Relaxed structures from a DFT study of a Si vacancy near the interface of nitrided SiO2 on Si0.75Ge0.25(110) strained to Si

They can include metastable forms and reference structures, such as a clean host or a free molecule. Learned potentials proposed many of the starting structures, and made any amorphous part.

A periodic cell (Ge24H4N8O68Si130, charge -2, net moment 2 μB), relaxed in HSE06:
234
Lattice="10.8886 0 0 0 11.5491 0 -0.7137 -0.4219 31.6983" pbc="T T T"
Si 1.348 7.797 0.557
Si 2.52 5.665 0.709
Si 7.745 1.79 0.898
Si 6.704 7.514 0.933
Si 2.817 9.562 0.919
Si 7.968 5.53 0.953
Si 1.251 11.376 1.035
Si 6.541 11.351 0.962
Si 2.353 1.912 1.111
Si 1.069 3.877 1.131
Si 7.973 9.476 1.062
Si 6.507 3.723 1.179
Ge 10.795 7.632 2.648
Si 9.308 1.81 2.75
Si 3.772 5.75 2.764
Si 9.317 5.717 2.856
Ge 5.312 7.558 2.886
Si 3.959 9.525 2.93
Si 9.353 9.543 2.931
Si 5.226 11.457 2.911
Si 10.717 11.451 2.922
Si 3.788 1.773 2.971
Ge 5.102 3.776 3.042
Si 10.598 3.78 2.984
Si 7.955 1.85 4.725
Si 6.594 -0.054 4.824
Si 1.145 3.793 4.841
Si 2.505 5.704 4.752
Si 7.99 5.707 4.816
Si 1.131 7.588 4.756
Ge 2.509 9.526 4.837
Ge 2.47 1.816 4.929
Si 6.62 3.786 4.886
Si 6.609 7.581 4.878
Ge 7.973 9.533 4.877
Si 1.08 11.446 4.895
Si 3.842 5.698 6.716
Si 9.327 5.719 6.747
Si 10.69 7.619 6.729
Ge 9.281 1.861 6.753
Ge -0.133 3.818 6.849
Si 5.269 3.825 6.805
Si 5.229 7.592 6.762
Si 3.904 9.529 6.793
Si 9.319 9.514 6.843
Si 5.278 11.437 6.79
Si 10.636 11.438 6.809
Ge 3.919 1.854 6.879
Si 1.196 7.577 8.642
Ge 1.162 -0.072 8.731
Si 6.619 -0.107 8.729
Si 7.885 1.867 8.729
Ge 7.93 5.688 8.691
Si 6.521 7.614 8.734
Si 2.517 9.509 8.698
Si 2.522 1.887 8.817
Si 6.49 3.789 8.799
Si 1.289 3.87 8.796
Si 7.943 9.499 8.753
Ge 2.823 5.8 8.923
Si 9.315 1.824 10.611
Si -0.144 3.701 10.65
Si 5.042 7.384 10.555
Si -0.131 7.622 10.604
Si 3.857 9.416 10.626
Si -0.239 -0.117 10.671
Ge 5.2 -0.139 10.677
Si 3.868 1.86 10.729
Ge 5.004 3.995 10.742
Ge 9.38 5.668 10.656
Si 9.334 9.492 10.656
Ge 2.769 5.569 12.221
Si 7.925 1.797 12.513
Si 1.234 7.502 12.521
Si 6.458 7.539 12.48
Si 1.176 -0.159 12.558
Si 6.591 -0.114 12.636
Si 2.508 1.764 12.642
Si 1.208 3.728 12.568
Si 6.552 3.686 12.552
Ge 7.913 5.649 12.617
Ge 7.919 9.447 12.6
Si 2.522 9.465 12.559
Si -0.219 3.733 14.425
Ge 3.899 5.62 14.419
Ge -0.192 -0.187 14.51
Ge 9.289 1.792 14.467
Si 5.239 3.655 14.481
Si 9.346 5.652 14.533
Si -0.171 7.549 14.451
Si 5.248 7.597 14.484
Si 3.905 9.524 14.482
Si 5.287 -0.143 14.618
Si 3.871 1.747 14.591
Si 9.319 9.432 14.566
Si 1.109 3.706 16.323
Si 2.505 5.57 16.329
Si 6.545 3.666 16.385
Ge 1.276 7.592 16.363
Si 6.658 7.643 16.372
Si 2.586 9.57 16.418
Si 1.106 -0.159 16.522
Si 2.424 1.79 16.478
Ge 7.937 1.761 16.5
Ge 7.914 5.627 16.47
Si 8.084 9.482 16.588
Si 6.593 11.321 16.638
Si 3.914 5.623 18.145
Si 5.214 7.545 18.168
Si 5.209 3.7 18.273
Si -0.158 3.763 18.261
Si 9.439 5.692 18.284
Si -0.007 7.496 18.337
Si 3.745 1.761 18.413
Si 9.353 1.853 18.408
Si 3.799 9.366 18.419
Si -0.236 -0.085 18.496
Si 5.081 -0.126 18.524
Si 9.482 9.373 18.556
O 0.937 3.976 19.501
O 6.32 3.986 19.502
H 8.515 1.906 19.638
O 3.202 5.841 19.624
O 5.949 7.437 19.643
O 2.75 8.904 19.633
O 0.717 0.217 19.812
O 9.072 5.915 19.909
O 8.628 9.044 19.945
N 0.653 7.093 19.96
O 5.622 0.384 20.062
N 3.159 1.402 20.088
Si 1.859 8.068 20.715
Si 1.661 1.042 20.818
Si 10.289 6.34 20.925
Si 4.615 1.274 21.016
Si 1.05 3.913 21.115
Si 5.988 4.027 21.087
Si 3.445 5.682 21.211
Si 5.917 7.125 21.214
O 4.955 2.826 21.323
O 0.905 2.34 21.471
N 5.189 5.54 21.51
Si 8.542 8.461 21.453
O 2.509 4.428 21.641
O 1.119 9.23 21.589
O 7.42 7.326 21.702
N -0.214 4.888 21.806
O 7.324 3.566 21.903
N 2.83 7.162 21.883
O 9.829 7.571 21.891
O 1.993 0.118 22.094
O 5.15 8.288 22.054
O 8.295 9.762 22.365
O 4.678 0.647 22.505
O 8.246 0.915 22.517
Si 1.725 10.217 22.702
Si 7.806 2.432 22.977
Si 3.819 8.127 22.952
O 3.104 9.548 23.223
Si 8.055 11.03 23.306
Si 10.01 4.513 23.359
O 9.174 3.11 23.551
Si 5.522 0.755 23.878
O 6.488 2.103 23.928
O 8.983 5.659 23.857
O 0.706 10.399 23.913
O 6.554 11.05 23.927
O 0.462 4.478 24.284
O 4.25 7.596 24.429
O 9.083 10.869 24.534
O 6.75 6.841 24.745
O 4.437 0.67 25.09
Si -0.324 10.613 25.102
Si 8.158 6.15 25.163
Si 5.326 7.01 25.49
O 0.782 6.811 25.64
Si 0.911 5.177 25.66
O 4.781 5.57 25.919
O 9.042 7.28 25.9
O 0.056 0.39 25.955
O -0.225 9.295 26.043
O 2.381 4.632 26.067
H 7.877 5.016 26.052
Si -0.379 7.72 26.376
Si 4.159 -0.049 26.516
O 5.039 10.173 26.552
O -0.243 4.738 26.707
Si 3.813 4.72 26.855
O 5.543 7.776 26.914
O 2.643 11.036 26.916
O 4.661 3.354 27.081
Si -0.419 0.784 27.449
O 8.988 0.139 27.603
O 4.688 0.881 27.707
O -0.437 2.363 27.708
Si 5.643 9.196 27.673
O 7.173 9.656 27.914
O -0.29 7.487 27.972
Si -0.182 3.911 28.077
Si 4.841 2.343 28.337
O 3.547 5.363 28.318
Si 1.926 10.723 28.355
O 0.646 0.139 28.489
O 1.505 9.186 28.611
Si 8.222 10.669 28.6
O 1.274 4.149 28.707
O 9.62 4.524 29.1
O 4.817 9.226 29.092
O 6.196 2.296 29.211
Si 0.684 7.898 29.194
O 3.638 2.746 29.313
O 9.371 9.765 29.273
Si 2.302 5.22 29.36
O 1.72 6.707 29.465
O 2.985 11.052 29.547
O 7.445 0.02 29.685
O 8.59 2.407 30.015
Si 7.252 1.542 30.221
Si 4.01 10.014 30.285
Si 9.138 3.845 30.488
H 2.694 1.003 30.749
N -0.093 8.058 30.731
Si 9.693 9.376 30.806
Si 3.426 3.127 30.873
N 2.637 4.668 30.941
O 8.094 4.82 31.235
O 4.992 10.885 31.215
O 3.117 9.088 31.272
N 2.613 1.757 31.421
O -0.503 3.507 31.425
H 5.119 7.144 31.422
O 4.872 3.369 31.523
O 8.296 8.98 31.479
O -0.543 10.692 31.496

A periodic cell (Ge24H4N8O68Si130, charge -3, net moment 1 μB), relaxed in HSE06:
234
Lattice="10.8886 0 0 0 11.5491 0 -0.7137 -0.4219 31.6983" pbc="T T T"
Si 1.345 7.779 0.564
Si 2.521 5.651 0.714
Si 7.746 1.774 0.899
Si 6.708 7.495 0.945
Si 2.818 9.542 0.922
Si 7.971 5.512 0.959
Si 6.543 11.334 0.968
Si 1.254 11.358 1.04
Si 2.357 1.897 1.115
Si 1.07 3.859 1.132
Si 7.977 9.458 1.071
Si 6.506 3.708 1.178
Ge 10.799 7.609 2.66
Si 9.312 1.785 2.75
Si 3.771 5.731 2.767
Si 9.316 5.696 2.863
Ge 5.317 7.532 2.9
Si 3.964 9.497 2.93
Si 9.353 9.519 2.943
Si 5.225 11.434 2.913
Si 10.721 11.424 2.928
Si 3.788 1.752 2.974
Ge 5.103 3.755 3.041
Si 10.598 3.758 2.984
Si 7.954 1.819 4.721
Si 1.147 3.769 4.841
Si 2.515 5.675 4.76
Si 7.99 5.684 4.825
Si 1.139 7.56 4.771
Ge 2.522 9.494 4.843
Si 6.589 11.469 4.827
Ge 2.47 1.79 4.934
Si 6.623 3.76 4.885
Si 6.603 7.553 4.904
Ge 7.968 9.507 4.889
Si 1.093 11.41 4.896
Ge 9.302 1.81 6.731
Si 3.834 5.655 6.737
Si 10.691 7.597 6.742
Ge -0.144 3.783 6.84
Si 5.288 3.795 6.813
Si 9.328 5.697 6.756
Si 5.219 7.552 6.794
Si 3.908 9.499 6.809
Si 5.277 11.413 6.797
Si 10.65 11.393 6.809
Ge 3.923 1.833 6.883
Si 9.309 9.481 6.859
Ge 1.178 -0.094 8.737
Si 7.924 1.819 8.706
Ge 7.924 5.651 8.696
Si 1.2 7.539 8.655
Si 2.519 9.477 8.716
Si 6.622 11.413 8.734
Si 2.53 1.872 8.825
Si 6.538 3.709 8.792
Si 1.277 3.844 8.774
Si 6.481 7.556 8.792
Si 7.915 9.455 8.768
Ge 2.813 5.741 8.95
Si 9.332 1.824 10.611
Si -0.136 3.711 10.645
Si -0.138 7.636 10.616
Si 3.861 9.396 10.65
Si -0.231 -0.114 10.674
Si 3.922 1.892 10.71
Ge 5.015 4.057 10.65
Ge 9.382 5.674 10.657
Si 4.996 7.338 10.654
Si 9.329 9.498 10.657
Ge 5.186 11.403 10.676
Ge 2.777 5.766 12.169
Si 7.936 1.815 12.513
Si 6.545 3.679 12.488
Si 1.266 3.828 12.531
Si 6.475 7.557 12.511
Si 1.197 -0.097 12.556
Si 6.596 -0.096 12.629
Si 2.532 1.833 12.612
Ge 7.907 5.644 12.615
Si 1.179 7.573 12.573
Si 2.506 9.512 12.57
Ge 7.926 9.47 12.611
Si 5.243 3.695 14.434
Si -0.182 3.779 14.391
Ge 3.891 5.662 14.391
Ge -0.175 -0.148 14.512
Ge 9.319 1.834 14.453
Si 9.349 5.676 14.527
Si -0.212 7.604 14.482
Si 5.255 7.626 14.504
Si 3.909 9.554 14.482
Si 5.287 -0.109 14.609
Si 3.878 1.787 14.575
Si 9.311 9.488 14.586
Si 1.118 3.741 16.312
Si 2.517 5.602 16.318
Si 6.534 3.702 16.359
Ge 1.279 7.621 16.362
Si 6.67 7.677 16.384
Si 2.591 9.6 16.42
Si 1.119 -0.126 16.524
Si 2.433 1.825 16.467
Ge 7.945 1.806 16.479
Ge 7.917 5.652 16.464
Si 6.592 -0.181 16.633
Si 8.076 9.53 16.599
Si 3.916 5.655 18.138
Si -0.15 3.79 18.249
Si 5.221 7.574 18.17
Si 5.209 3.729 18.259
Si 9.443 5.716 18.278
Si -0.004 7.523 18.331
Si 3.746 1.792 18.407
Si 9.356 1.885 18.394
Si 3.805 9.395 18.416
Si -0.232 -0.054 18.491
Si 5.084 -0.093 18.517
Si 9.485 9.403 18.553
O 0.942 3.991 19.5
O 6.317 4.007 19.499
H 8.524 1.941 19.631
O 3.208 5.865 19.625
O 2.763 8.93 19.642
O 5.941 7.469 19.657
O 0.709 0.245 19.822
O 9.077 5.936 19.909
O 8.635 9.069 19.95
N 0.658 7.115 19.96
O 5.623 0.41 20.064
N 3.158 1.43 20.09
Si 1.866 8.088 20.71
Si 1.662 1.065 20.819
Si 10.295 6.361 20.92
Si 4.613 1.298 21.012
Si 1.055 3.932 21.111
Si 5.988 4.046 21.081
Si 3.45 5.702 21.209
Si 5.919 7.146 21.222
O 4.957 2.848 21.332
O 0.911 2.362 21.482
N 5.193 5.559 21.516
Si 8.548 8.476 21.451
O 2.513 4.45 21.642
O 1.124 9.246 21.59
O 7.425 7.344 21.706
N -0.209 4.908 21.804
O 7.324 3.582 21.9
N 2.834 7.182 21.885
O 9.833 7.586 21.895
O 1.999 0.135 22.094
O 5.158 8.303 22.08
O 8.302 9.773 22.373
O 4.677 0.667 22.504
O 8.246 0.927 22.517
Si 1.728 10.235 22.7
Si 7.804 2.446 22.971
Si 3.816 8.14 22.958
O 3.102 9.562 23.235
Si 10.012 4.525 23.35
Si 8.056 11.043 23.306
O 9.174 3.123 23.545
Si 5.521 0.768 23.874
O 6.489 2.115 23.927
O 8.985 5.669 23.855
O 0.702 10.417 23.906
O 6.554 11.062 23.924
O 0.459 4.481 24.284
O 4.239 7.599 24.438
O 9.08 10.885 24.54
O 6.744 6.841 24.741
O 4.439 0.671 25.09
Si -0.325 10.619 25.099
Si 8.155 6.155 25.158
Si 5.321 7.008 25.488
O 0.776 6.81 25.641
Si 0.908 5.176 25.66
O 4.782 5.565 25.918
O 9.036 7.285 25.9
O 0.061 0.389 25.96
H 7.875 5.019 26.046
O -0.225 9.295 26.032
O 2.38 4.634 26.064
Si -0.383 7.722 26.375
Si 4.161 -0.053 26.513
O 5.037 10.165 26.549
O -0.244 4.733 26.708
Si 3.812 4.715 26.854
O 5.545 7.77 26.913
O 2.646 11.034 26.916
O 4.658 3.346 27.076
Si -0.415 0.778 27.454
O 8.993 0.128 27.605
O 4.696 0.875 27.703
O -0.436 2.357 27.708
Si 5.644 9.191 27.672
O 7.175 9.652 27.906
O -0.295 7.49 27.969
Si -0.181 3.905 28.079
Si 4.842 2.337 28.336
O 3.551 5.354 28.317
Si 1.931 10.716 28.356
O 0.652 0.134 28.491
O 1.504 9.179 28.606
Si 8.222 10.662 28.602
O 1.279 4.14 28.698
O 9.623 4.515 29.102
O 4.818 9.215 29.088
O 6.198 2.292 29.206
Si 0.682 7.891 29.195
O 3.636 2.736 29.309
O 9.367 9.755 29.277
Si 2.304 5.211 29.359
O 1.72 6.697 29.448
O 2.992 11.04 29.544
O 7.439 0.015 29.677
O 8.589 2.396 30.007
Si 7.248 1.535 30.224
Si 4.012 9.998 30.289
Si 9.143 3.83 30.491
H 2.696 0.992 30.749
N -0.093 8.044 30.729
Si 9.694 9.363 30.811
Si 3.426 3.117 30.872
N 2.637 4.658 30.937
O 8.099 4.804 31.237
O 4.996 10.864 31.216
O 3.112 9.07 31.265
N 2.61 1.748 31.417
O -0.494 3.485 31.416
H 5.12 7.124 31.434
O 4.874 3.357 31.515
O 8.296 8.968 31.481
O -0.536 10.678 31.492

A periodic cell (Ge24H4N8O68Si130, charge -4), relaxed in HSE06:
234
Lattice="10.8886 0 0 0 11.5491 0 -0.7137 -0.4219 31.6983" pbc="T T T"
Si 1.341 7.777 0.576
Si 2.521 5.651 0.726
Si 7.744 1.774 0.906
Si 2.816 9.539 0.93
Si 7.975 5.512 0.968
Si 6.711 7.495 0.956
Si 6.542 11.331 0.976
Si 1.256 11.358 1.05
Si 2.361 1.896 1.126
Si 1.071 3.857 1.14
Si 7.98 9.459 1.081
Si 6.505 3.711 1.184
Ge 10.8 7.607 2.675
Si 9.312 1.786 2.76
Si 3.766 5.732 2.784
Si 9.317 5.695 2.873
Ge 5.318 7.53 2.912
Si 3.962 9.494 2.936
Si 5.222 11.431 2.917
Si 10.723 11.425 2.937
Si 3.792 1.754 2.983
Ge 5.106 3.758 3.05
Si 10.603 3.759 2.994
Si 9.353 9.518 2.953
Si 7.945 1.812 4.726
Si 2.526 5.677 4.793
Si 7.99 5.686 4.836
Si 1.146 7.56 4.785
Si 6.583 11.464 4.833
Ge 2.478 1.796 4.945
Si 1.151 3.772 4.854
Si 6.623 3.761 4.899
Si 6.597 7.55 4.921
Ge 2.525 9.496 4.855
Ge 7.967 9.504 4.901
Si 1.1 11.417 4.903
Ge 9.291 1.8 6.736
Si 5.288 3.801 6.83
Ge 10.726 3.771 6.84
Si 3.832 5.659 6.79
Si 9.333 5.701 6.763
Si 5.23 7.553 6.828
Si 10.7 7.598 6.756
Si 3.912 9.494 6.823
Si 5.274 11.412 6.808
Si 10.665 11.398 6.818
Ge 3.926 1.837 6.9
Si 9.325 9.49 6.863
Ge 1.199 -0.111 8.747
Si 7.908 1.831 8.711
Ge 7.922 5.677 8.697
Si 1.214 7.523 8.67
Si 2.543 9.456 8.745
Si 6.618 11.422 8.747
Si 2.529 1.87 8.843
Si 6.536 3.735 8.81
Si 1.245 3.82 8.769
Si 6.504 7.601 8.826
Si 7.932 9.477 8.762
Ge 2.788 5.69 9.019
Si 9.318 1.813 10.612
Si -0.155 3.691 10.65
Si 5.012 7.234 10.639
Si -0.142 7.633 10.619
Si -0.224 -0.116 10.674
Ge 5.157 -0.138 10.677
Si 3.943 1.931 10.714
Ge 4.982 4.156 10.651
Ge 9.383 5.668 10.658
Si 3.939 9.344 10.651
Si 9.336 9.502 10.659
Ge 2.728 5.69 12.098
Si 1.216 -0.122 12.547
Si 7.918 1.826 12.509
Si 6.54 3.704 12.471
Si 6.488 7.597 12.462
Si 2.527 9.48 12.541
Si 6.591 -0.091 12.617
Si 2.525 1.824 12.599
Si 1.22 3.794 12.553
Ge 7.901 5.669 12.613
Si 1.188 7.545 12.564
Ge 7.938 9.484 12.618
Ge 3.881 5.661 14.33
Si 5.239 3.697 14.418
Si -0.214 3.756 14.403
Ge -0.165 -0.15 14.502
Ge 9.299 1.815 14.453
Si 9.347 5.675 14.521
Si -0.21 7.601 14.471
Si 5.261 7.621 14.461
Si 3.908 9.543 14.469
Si 5.28 -0.115 14.599
Si 3.877 1.785 14.56
Si 9.32 9.491 14.585
Si 1.119 3.742 16.301
Si 6.528 3.697 16.345
Si 2.527 5.601 16.283
Ge 1.279 7.616 16.352
Si 6.657 7.672 16.361
Si 2.59 9.596 16.409
Si 1.123 -0.124 16.517
Si 2.435 1.826 16.457
Ge 7.928 1.791 16.477
Ge 7.909 5.65 16.455
Si 6.579 -0.193 16.63
Si 8.07 9.523 16.591
Si 3.911 5.651 18.119
Si 5.206 3.726 18.247
Si -0.151 3.788 18.235
Si 5.215 7.571 18.154
Si 9.435 5.712 18.269
Si -0.008 7.517 18.319
Si 3.745 1.789 18.398
Si 9.353 1.881 18.382
Si 3.798 9.391 18.407
Si -0.233 -0.057 18.479
Si 5.076 -0.101 18.513
Si 9.481 9.399 18.54
O 0.933 3.988 19.499
O 6.313 4.001 19.494
H 8.539 1.94 19.631
O 3.203 5.861 19.613
O 5.937 7.464 19.645
O 2.757 8.928 19.642
O 0.7 0.241 19.823
O 9.073 5.928 19.907
O 8.637 9.068 19.948
N 0.652 7.11 19.957
O 5.615 0.401 20.067
N 3.151 1.43 20.089
Si 1.859 8.083 20.701
Si 1.656 1.062 20.813
Si 10.291 6.355 20.912
Si 4.607 1.295 21.006
Si 1.051 3.927 21.105
Si 5.983 4.043 21.072
Si 3.445 5.699 21.194
Si 5.915 7.141 21.208
O 4.957 2.842 21.335
Si 8.546 8.47 21.442
O 0.908 2.359 21.485
N 5.188 5.556 21.508
O 2.509 4.448 21.637
O 1.117 9.237 21.591
O 7.418 7.341 21.7
N -0.211 4.905 21.805
O 7.32 3.582 21.898
N 2.829 7.176 21.878
O 9.826 7.577 21.893
O 1.99 0.132 22.092
O 5.155 8.297 22.072
O 8.299 9.765 22.373
O 4.668 0.666 22.503
O 8.241 0.924 22.51
Si 1.724 10.23 22.693
Si 3.812 8.134 22.947
Si 7.8 2.444 22.963
O 3.099 9.557 23.228
Si 10.009 4.52 23.345
Si 8.053 11.039 23.298
O 9.169 3.118 23.542
Si 5.517 0.765 23.868
O 6.487 2.111 23.924
O 8.98 5.663 23.856
O 0.704 10.409 23.908
O 6.552 11.06 23.919
O 0.451 4.476 24.288
O 4.235 7.597 24.431
O 9.079 10.889 24.532
O 6.739 6.836 24.74
O 4.439 0.668 25.089
Si -0.329 10.616 25.094
Si 8.15 6.149 25.157
Si 5.314 7.008 25.484
O 0.768 6.807 25.645
Si 0.9 5.173 25.663
O 4.774 5.567 25.919
O 9.028 7.278 25.902
O 0.059 0.384 25.957
H 7.868 5.013 26.044
O -0.238 9.291 26.028
O 2.374 4.633 26.064
Si -0.392 7.72 26.377
Si 4.162 -0.053 26.514
O 5.046 10.17 26.552
O -0.249 4.729 26.713
Si 3.806 4.715 26.857
O 5.541 7.772 26.908
O 2.648 11.026 26.915
O 4.653 3.348 27.078
Si -0.416 0.771 27.453
O 8.993 0.122 27.604
O 4.688 0.879 27.703
O -0.437 2.352 27.706
Si 5.644 9.19 27.675
O 7.177 9.644 27.912
O -0.306 7.494 27.972
Si -0.181 3.898 28.084
Si 4.838 2.339 28.34
O 3.546 5.354 28.319
Si 1.933 10.709 28.356
O 0.655 0.13 28.487
O 1.501 9.173 28.601
Si 8.222 10.659 28.608
O 1.281 4.13 28.697
O 9.625 4.508 29.107
O 4.816 9.211 29.087
O 6.198 2.293 29.202
Si 0.675 7.889 29.199
O 3.635 2.737 29.314
O 9.369 9.759 29.282
Si 2.3 5.206 29.365
O 1.708 6.69 29.439
O 2.993 11.034 29.542
O 7.432 0.017 29.672
O 8.586 2.393 30.007
Si 7.244 1.535 30.232
Si 4.011 9.993 30.294
Si 9.144 3.824 30.5
N -0.095 8.044 30.732
H 2.7 0.991 30.756
Si 9.695 9.366 30.819
Si 3.426 3.117 30.881
N 2.635 4.658 30.94
O 8.103 4.801 31.241
O 4.998 10.858 31.216
O 3.106 9.066 31.262
N 2.61 1.748 31.422
O -0.49 3.474 31.417
H 5.131 7.129 31.44
O 4.877 3.358 31.515
O 8.294 8.974 31.483
O -0.53 10.681 31.493
